[rVV10] P₂TeS₈ in No. 12 (remark: doubtful: it relaxed to a cell whose proportions differ from the given one's by over 8%): mean electron effective mass = 0.20 m_e
[r2SCAN+rVV10+SOC] C₁₀H₉BrClNO₂ in No. 4, 4 GPa: mean electron effective mass = 2.39 m_e
[r2SCAN+rVV10] C₅FeO₅ in No. 15, 1.5 GPa: mean electron effective mass = 3.33 m_e
[GGA-PBEsol] K2PbMo2O8 in R-3m (remark: doubtful): mean electron effective mass = 1.47 m_e
[GGA-PBEsol] SnSrN₂O₈ in No. 12: mean electron effective mass = 0.64 m_e
[HSE] ZnS in P3m1, -0.8% biaxial strain in the (11-20) plane: mean electron effective mass = 0.20 m_e; vs measured: unstrained ZnS (phase not stated): electron mass 0.28 m_e (300 K)
[r²SCAN] CdZnSr₄Si₄O₂S₁₂ in No. 81, uniaxially strained by +1% along [100]: mean electron effective mass = 0.39 m_e
[r²SCAN] silicon carbide in No. 82: mean electron effective mass = 0.29 m_e; vs measured: SiC (alpha, wurtzite, P63mc): electron mass 0.6 m_e (300 K)
[mTASK] AsFCl₂ in No. 8: mean electron effective mass = 1.30 m_e
[mBJ] Ag₃AsSe₃ in No. 161, (0001) biaxial strain, ε∥ = +1.5%, ε⊥ = 0: mean electron effective mass = 0.50 m_e
[LAK] barium chromate in No. 88: mean electron effective mass = 3.66 m_e
[AM05] LuCsCl₂Br₂ in No. 160, 1 GPa (remark: doubtful): mean electron effective mass = 1.55 m_e